crystal; system; theory; remark; energy of the heaped or upright form less the flat-lying form [eV]
a 4-atom Au cluster on bare wurtzite ZnO(10-10); unreacted with the surface; HSE06+D3(BJ)//r2SCAN+rVV10; "the same calculation in r2SCAN+rVV10 missed its lab check; a larger cell may hold a lower, longer shape"; 0.13
supported Pt_2 cluster on hydroxylated α-Al2O3(0001) at a bridging-OH density of 15.3 nm⁻²; before reaction with the surface; PBEsol; the same calculation in r2SCAN+rVV10 missed its lab check; -0.75
cluster of 4 Rh atoms on Ir(111); before reaction with the surface; PBEsol; "the same calculation in r2SCAN+rVV10 missed its lab check; a larger cell may hold a lower, longer shape"; 1.18
a 3-atom Bi cluster on W(110); unreacted with the surface; PBEsol; the same calculation in r2SCAN+rVV10 missed its lab check; 3.26